Calculated properties

## reaction Hf(NH2)Cp2Cl2* → Hf(NH2)Cp2Cl* + Cl* on Hf/N-terminated HfN(100)
RPBE//rev-vdW-DF2 results
remark: an adsorbate's ring lies on the surface, and has nearly left its metal
barrier height from the adsorbed reactant to the transition state: 0.57 eV

## RuF5* → RuF4* + F* on CsCl-type RuSi(110), Ru/Si termination, 16.5 Ru per nm² precoverage, 0.97 nm² surface supercell
r2SCAN+rVV10//rev-vdW-DF2 results
remark: the same calculation in rev-vdW-DF2 missed its lab check on clean surfaces' barriers; the program warned about an electronic state; it may split as it lands
barrier height from the adsorbed reactant to the transition state: 0.41 eV

## CH3O* → CH3* + O* over the clean Al-terminated D023-ZrAl3(110) surface
r2SCAN+rVV10//rev-vdW-DF2 results
remark: the same calculation in rev-vdW-DF2 missed its lab check
barrier height from the adsorbed reactant to the transition state: 1.40 eV

## the reaction CHCN* → CH* + CN* on Al/Cu-terminated η2-CuAl(001) (axes b < c < a)
optB88-vdW//rev-vdW-DF2 results
remark: the same calculation in rev-vdW-DF2 missed its lab check
barrier height from the adsorbed reactant to the transition state: 2.05 eV

## elementary step N2H4* → NH2NH* + H* on NH-covered Ru(10-15) with 8.9 preadsorbed NH per nm², 1.35 nm² surface supercell
rev-vdW-DF2 results
remark: this method missed its lab check on clean surfaces' barriers
barrier height from the adsorbed reactant to the transition state: 0.69 eV
Ea,rev (from separately adsorbed products): 0.80 eV
ΔEa,app (covered − clean), with gas-phase reference states: 0.98 eV

## surface reaction TiF4* → TiF3* + F* over Al-terminated Al3Ti(110) with a preadsorbed F density of 15.0 per nm², 1.4 nm² surface supercell
rev-vdW-DF2 results
remark: this method missed its lab check on clean surfaces' barriers; the surface itself rearranges; an adsorbed state may be short-lived; the layer has a lower arrangement that the search missed; the layer rearranges into a higher form than its reference, and a lower one may exist; may include a further rebuilding of the surface; a lower path, on which other bonds change too, may exist; only an estimate, as no saddle converged
barrier height from the adsorbed reactant to the transition state: 2.56 eV

## the reaction NH3* → NH2* + H* on Mo(110) precovered with 1.8 CH2CHCHCH2 per nm², 1.12 nm² cell
optB88-vdW//rev-vdW-DF2 results
remark: the same calculation in rev-vdW-DF2 missed its lab check on clean surfaces' barriers; the layer has a lower arrangement that the search missed
barrier height from the adsorbed reactant to the transition state: 0.77 eV
Ea,rev (from separately adsorbed products): 1.85 eV
ΔEa,app (covered − clean), with gas-phase reference states: 0.12 eV

## cyclo[C(O)CCCHCHCH](ads) → CCCHCHCHCO(ads) on Ir(100)
r2SCAN+rVV10//rev-vdW-DF2 results
remark: the same calculation in rev-vdW-DF2 missed its lab check
barrier height from the adsorbed reactant to the transition state: 0.78 eV

## reaction Ti(Cp)* → Ti(cyclo[CCHCHCHCH])* + H* on Si/Ti-terminated Ti5Si3(0001)
rev-vdW-DF2 results
remark: this method missed its lab check
barrier height from the adsorbed reactant to the transition state: 0.77 eV

## TaBr* → Ta* + Br* step on Al-terminated Al3Ta(110) carrying a preadsorbed tantalum density of 17.9 per nm², 1.4 nm² surface supercell
optB88-vdW//rev-vdW-DF2 results
remark: the same calculation in rev-vdW-DF2 missed its lab check on clean surfaces' barriers
barrier height from the adsorbed reactant to the transition state: 0.04 eV
Ea,rev (from separately adsorbed products): 0.34 eV
ΔEa,app (covered − clean), with gas-phase reference states: -3.01 eV

## reaction Al(C2H5)* → Al* + C2H5* on Al-terminated NiAl(100)
r2SCAN+rVV10//rev-vdW-DF2 results
remark: the same calculation in rev-vdW-DF2 missed its lab check; the barrier may be too low, as DFT didn't follow the whole path
barrier height from the adsorbed reactant to the transition state: 0.71 eV

## splitting of surface-bound Al(CH3) into one aluminum adatom and adsorbed CH3 on the (100) face of rhodium
optB88-vdW//rev-vdW-DF2 results
remark: the same calculation in rev-vdW-DF2 missed its lab check
barrier height from the adsorbed reactant to the transition state: 0.65 eV

## CH3CH2O* → CH3CHO* + H* on Ni(111)
optB88-vdW//rev-vdW-DF2 results
remark: the same calculation in rev-vdW-DF2 missed its lab check
barrier height from the adsorbed reactant to the transition state: 0.95 eV

## the reaction SiH2Cl2* → SiH2Cl* + Cl* on Co/Si-terminated CoSi(100) precovered with 1.9 (Cp) per nm², 1.56 nm² cell
r2SCAN+rVV10//rev-vdW-DF2 results
remark: the same calculation in rev-vdW-DF2 missed its lab check on clean surfaces' barriers; the barrier may be too high, as the path starts above the reactants' lowest state; the slab's lower magnetic state isn't used
barrier height from the adsorbed reactant to the transition state: 0.51 eV
Ea,rev (from separately adsorbed products): 0.65 eV
transition-state level on the energy profile, with the gas-phase reactant as zero: -1.56 eV

## reaction Ru(acac)2* → Ru(CH3C(O)CHC(CH2)O)(acac)* + H* on Al/Ru-terminated RuAl(110), acac: acetylacetonate
RPBE//rev-vdW-DF2 results
barrier height from the adsorbed reactant to the transition state: 0.25 eV

## reaction Hf(MeCp)(CH3)* → Hf(MeCp)* + CH3* on Si-terminated HfSi(210) (axes b < c < a)
r2SCAN+rVV10//rev-vdW-DF2 results
remark: the same calculation in rev-vdW-DF2 missed its lab check
barrier height from the adsorbed reactant to the transition state: 1.60 eV

## reaction Hdmap* → dmap* + H* on Al-terminated Ni2Al3(10-11), Hdmap: 1-dimethylamino-2-propanol, dmap: 1-dimethylamino-2-propoxide
optB88-vdW//rev-vdW-DF2 results
remark: the same calculation in rev-vdW-DF2 missed its lab check
barrier height from the adsorbed reactant to the transition state: 0.18 eV
transition-state level on the energy profile, with the gas-phase reactant as zero: -1.24 eV

## reaction Mo(N(CH3)2)2* → Mo(N(CH3)2)* + N(CH3)2* on Mo/Si-terminated tetragonal MoSi2(110)
optB88-vdW//rev-vdW-DF2 results
remark: the same calculation in rev-vdW-DF2 missed its lab check
barrier height from the adsorbed reactant to the transition state: 1.51 eV

## MoOCl3(a) → MoOCl2(a) + Cl(a) on the Si-terminated (110) face of Mo5Si3
RPBE//rev-vdW-DF2 results
remark: a bond is so stretched that an adsorbate may be little more than its pieces; the barrier may be too low, as DFT didn't follow the whole path
barrier height from the adsorbed reactant to the transition state: 0.16 eV

## reaction Ti(N(CH3)2)2Cl2* → Ti(N(CH3)2)Cl2* + N(CH3)2* on Al-terminated γ-TiAl(110) precovered with 6.6 H per nm², 1.37 nm² surface supercell
optB88-vdW//rev-vdW-DF2 results
remark: the same calculation in rev-vdW-DF2 missed its lab check on clean surfaces' barriers; the layer rearranges into a lower form than its reference; counts from the reactant's rearranged layer
barrier height from the adsorbed reactant to the transition state: 0.82 eV

## reaction Ta(HN(CH3)2)(N(CH3)2)3N* → Ta(N(CH3)2)3N* + HN(CH3)2* on N-terminated ε-TaN(10-11)
rev-vdW-DF2 results
remark: this method missed its lab check
barrier height from the adsorbed reactant to the transition state: 0.22 eV

## reaction SiH3N(CH3)2* → N(CH3)2* + SiH3* on Si-terminated PtSi(011) (axes b < a < c) precovered with 3.8 N(CH3)2 per nm², 1.58 nm² surface supercell
RPBE//rev-vdW-DF2 results
remark: the reactant is unbound in this method, so this means little
barrier height from the adsorbed reactant to the transition state: 0.32 eV

## CH3CH2CHC* → CH3CHCHC* + H*, Al/Cu-terminated θ-CuAl2(101)
rev-vdW-DF2 results
remark: this method missed its lab check
barrier height from the adsorbed reactant to the transition state: 1.16 eV

## *SiH2F → *SiHF + *H on the Co/Si-terminated CoSi2(110) facet
optB88-vdW//rev-vdW-DF2 results
remark: the same calculation in rev-vdW-DF2 missed its lab check
barrier height from the adsorbed reactant to the transition state: 0.14 eV